Computed values

GaAgMgCa(110) surface (F-43m), 7.3 Å thick layer | DFT-HSE06 (remark: doubtful: it includes the strain energy of another functional's geometry) | surface energy σ: 0.70 J/m^2
Zr5Te4 (I4/m), Zr-site vanadium (12-fold site), 1 of 15 replaced | DFT-r2SCAN | a-axis length: 10.76 Å | cell parameter along the c axis: 3.899 Å | mean distance between the dopant and its 12 nearest neighbours: 3.076 Å | volumetric strain based on volume per atom: -1.411 %